Calculated properties

With r2SCAN+rVV10, we obtain for a (110)-oriented HfTi$_{2}$O$_{6}$ surface (C2/m) (remark: perhaps lowered by a distortion) a surface energy of 1.09 J/m2.
Calculations on the (310) surface of MgAl3SnN5 (I-4) with r²SCAN (remark: may be polar) yield a surface energy of 2.19 J/m2.
With r²SCAN, we obtain for a (211)-oriented CsGe surface (P-43n) a surface energy of 0.26 J/m2.
With r2SCAN+rVV10, we obtain for the (111) surface of SrAgSF (P4/nmm) a surface energy of 0.87 J/m2.
With r²SCAN, we obtain for a (0001)-oriented LiY$_{2}$CuSe$_{4}$ surface (R3m) a surface energy of 0.35 J/m2.
Calculations on a (101)-oriented Na$_{3}$PtAg$_{2}$Sn$_{3}$ surface (Cmc2$_{1}$) with r²SCAN (remark: perhaps lowered by a distortion) yield a surface energy of 0.49 J/m2.
With r²SCAN, we obtain for a (11-20)-oriented LiPb$_{3}$SiSe$_{4}$Cl$_{3}$ surface (P6$_{3}$) a surface energy of 0.22 J/m2.
Calculations on a (001)-oriented CsRbSc$_{6}$Hf$_{4}$N$_{12}$ surface (P2/m) with r²SCAN (remark: may be polar) yield a surface energy of 1.98 J/m2.